MS2 predicts that SrCuSF (P4/nmm, no. 129) (-3.6% [001] uniaxial strain) has an E_onset (α = 10 μm⁻¹) of 3.053 eV, a R(589 nm) of 19.53 %, an optical constant n at 589 nm of 2.583, an imaginary part of the refractive index at 589 nm of 0.043, an optical constant n at 193 nm of 2.172 and an imaginary part of the refractive index at 193 nm of 0.832.